DFT results

A sheet of As4SeS5 was studied in DFT-PBE (remark: doubtful: it includes the strain energy of another functional's geometry), where its enthalpy of mixing from the two-dimensional end members As2Se3 and As2S3 of the same structure type equals -3.387 meV/atom.

A sheet of As4Se3S3 was studied in revTPSS (remark: doubtful: it includes the strain energy of another functional's geometry), where its enthalpy of mixing from the two-dimensional end members As2Se3 and As2S3 of the same structure type equals 2.246 meV/atom.

An atomically thin sheet of As2SSe2 was studied in HSEsol (remark: doubtful: it includes the strain energy of another functional's geometry), where its enthalpy of mixing from the two-dimensional end members As2Se3 and As2S3 of the same structure type equals -4.620 meV/atom.